Calculated properties

According to PET-OMat-S (machine-learned potential), a neutral Nb vacancy (next to 2 C and 4 N) in Ti3Nb2CN4 in Cm (30-atom cell, from the pure elements) has a formation energy of 2.26 eV. According to DFT (PBEsol), the (11-20) face of rhombohedral V2CO in R-3m (7.3 Å film) has a surface energy of 2.65 J/m².